DFT-r2SCAN run on Ca3Ag2Cl8 (C2/m, #12) finished: G = 8 GPa, modulus of elasticity = 21 GPa
DFT-r2SCAN run on Cu7AuP8N16(100) slab (I-4, #82) finished: work function φ = 5.39 eV